Computed values

Compound	Space group	Case	Theory	Remark	Result
gallium(III) nitride	-	calcium on the gallium site paired with sulfur on the nitrogen site, charge state 0	DFT-r2SCAN	such values missed their lab check, which had only other elements	initial-state Ga 2p BE shift vs. the perfect crystal (avg. of 3 atoms, 2.9 Å from defect center) 0.48 eV; initial-state Ga 2p BE shift vs. the perfect crystal (avg. of 3 atoms, 3.9 Å from defect center) -0.06 eV; Ga 2p XPS binding energy shift from the pristine host (initial-state approximation, one atom 4.5 Å away from the defect center) 0.21 eV
gallium(III) phosphide	-	vacancy on the phosphorus sublattice paired with a hydrogen interstitial defect, charge state +2	DFT-r2SCAN	such values missed their lab check, which had only other elements; one k-point can split like atoms by about 0.3 eV	Ga 2p XPS binding energy shift from the pristine host (initial-state approximation, one atom 2.0 Å away from the defect center) 0.41 eV; initial-state Ga 2p BE shift vs. the perfect crystal (avg. of 3 atoms, 2.9 Å from defect center) 1.30 eV; initial-state P 2p BE shift vs. the perfect crystal (avg. of 3 atoms, 3.6 Å from defect center) 0.44 eV; initial-state P 2p BE shift vs. the perfect crystal (avg. of 5 atoms, 3.9 Å from defect center) 0.70 eV; initial-state P 2p BE shift vs. the perfect crystal (avg. of 3 atoms, 4.1 Å from defect center) 0.76 eV
beta-Ga2O3	C2/m	Ca on Ga's site next to interstitial H, charge 0, on the Ga site with 6 O at 1.94 to 2.07 Å	DFT-r2SCAN	such values missed their lab check, which had only other elements	gallium 2p initial-state core-level shift (CLS) in binding energy with respect to the pristine crystal, for the one atom with the lower value among 2 inequivalent types 2.4 Å from the center of the defect 0.23 eV; initial-state Ga 2p core-level binding energy shift relative to the pristine crystal for an atom 2.4 Å from the defect center (higher value of 2 inequivalent site types at that distance) 0.49 eV; Ga 2p XPS binding energy shift from the pristine host (initial-state approximation, one atom 3.3 Å away from the defect center) 0.19 eV; Ga 2p XPS binding energy shift from the pristine host (initial-state approximation, one atom 3.6 Å away from the defect center) 0.20 eV